Simulation summary

| Formula | Symmetry | Case | Theory | Remark | Reduction in lattice thermal conductivity at 300 K [%] | Additional thermal resistivity at 300 K [m K/kW] |
|---|---|---|---|---|---|---|
| beta-Ga2O3 | - | selenium replacing oxygen (SeO), 3-coordinated O site (2 octahedral Ga neighbours), q = +2, off-center Se, phonon–free-carrier scattering excluded, N_defect = 1×10²⁰ cm⁻³, averaged over directions | HSE06 (partly with r²SCAN force constants) + T-matrix and Boltzmann transport | the same calculation in r2SCAN missed its lab check on dopants that give free carriers; the defect's scattering is probably a little low; probably a little high, from the phonon mesh | 26 | 22 |
| BN | No. 216 | tungsten interstitial (W(i)), neutral charge state, defect density 1×10²⁰ cm⁻³ | PBEsol (partly with r²SCAN force constants) + T-matrix and Boltzmann transport | the same calculation in r2SCAN missed its lab check; from a small supercell, whose images affect the defect strongly | 83 | 5.5 |
| ZnInGaO4 | No. 160 | rhenium replacing indium (ReIn), ordered cell, q = +1, 3 unpaired spins, no phonon-electron scattering, n_def = 1e20 cm⁻³, isotropic average | r²SCAN + T-matrix and Boltzmann transport | this method missed its lab check on dopants that give free carriers; the defect's scattering is probably a little low; leaves out scattering by the defect's spin or reorientation; the real, disordered material conducts heat much less well; probably a little high, from the phonon mesh | 6.7 | 3.0 |
| Ge | - | chromium interstitial (Cr(i)), defect charge +1, spin moment 5 μ_B, concentration 1·10²⁰ cm⁻³, neglecting scattering by free electrons and holes | r²SCAN + T-matrix and Boltzmann transport | this method missed its lab check on dopants that give free carriers; leaves out scattering by the defect's spin or reorientation | 37 | 9.6 |